Computed values

| Formula | Space group | System | Theory | Remark | Work function [eV] |
|---|---|---|---|---|---|
| SrSc₄Zn₅ | - | (110) film, thickness: approx. 7 Å, indexing: ordered cell | HSE06 hybrid DFT | - | 3.63 |
| BaLa₃(112̄0) surface | #166 | 11.2-Å-thick slab | HSE06 hybrid DFT | - | 2.56 |
| Au₃Ag₄Sn₂(001) surface | #12 | 16.7-Å-thick slab | HSE06 hybrid DFT | - | 4.52 |
| YIrGa(001) surface | #62 | 7.7-Å-thick slab | DFT (PBEsol) | - | 3.05 |
| TiCuAl2 | R-3m | (11-20) surface, 4.2 Å film | r2SCAN+D3(BJ) | - | 4.03 |
| Ti₄Nb₂Mo | - | (001) film, ~12 Å thick ({11-20} of the parent hexagonal lattice), outermost Nb replaced by Cr | DFT (PBEsol) | - | 4.23 |
| Sc₄Au₃Ge(101̄0) surface | #166 | 5.5-Å-thick slab | r2SCAN+SOC | - | 3.58 |
| Sr₂PtSn₆(0001) surface | #164 | 6.0-Å-thick slab | r2SCAN+SOC | - | 3.48 |
| SrPdSb(112̄0) surface | #187 | 9.1-Å-thick slab | HISS+SOC | - | 4.05 |
| Sc₅Co₄Cu(110) surface | #123 | 8.7-Å-thick slab | DFT (PBEsol) | - | 3.87 |
| EuIrSn2 | Cmcm | (001) surface, 3.7 Å film | HISS | - | 4.32 |
| BaPd2GeAs | I4/mmm | (100) surface, 6.6 Å film | HSE06 hybrid DFT | - | 3.58 |
| V₃Cr₂Ru(101) surface | #123 | 11.0-Å-thick slab | GAM | - | 3.71 |
| Ni2CuAl | Pmmm | (110) surface, 10.3 Å film | DFT (PBEsol) | - | 4.93 |
| TiW₂NbO₈(010) surface | #35 | 10.3-Å-thick slab | DFT-LDA | - | 4.34 |
| FePdAl2 | P4/mmm | (110) surface, 8.3 Å film | BEEF-vdW | - | 4.97 |
| Ti4MnIr | P4/mmm | (110) surface, 8.5 Å film | r2SCAN meta-GGA | doubtful | 4.32 |
| Mn₂FeB₂(101) surface | #127 | 5.1-Å-thick slab | PBEsol+SOC | - | 4.32 |
| V₄Cr₂Mn₃(101̄1) surface | #164 | 12.6-Å-thick slab | r2SCAN meta-GGA | - | 3.85 |
| Hf₂Co₄Ga₃(010) surface | #12 | 6.4-Å-thick slab | TASK | doubtful | 3.91 |
| PtIn₂ | - | (101) film, thickness ≈ 11 Å, Al substituted for the outermost In | r2SCAN meta-GGA | - | 4.47 |
| Cu₂P | - | (111) film, thickness ≈ 12 Å, Ir substituted for the outermost Cu | HLE17 | - | 5.93 |
| CsMo₃Te₃ | - | (10-10) film, thickness ≈ 9 Å, Rb substituted for the outermost Cs | r2SCAN meta-GGA | doubtful | 3.04 |
| Y₂AsSb | - | (11-20) film, ~8 Å thick, indexed on the ordered crystal's axes, outermost Y replaced by La | HSE06 hybrid DFT | - | 2.96 |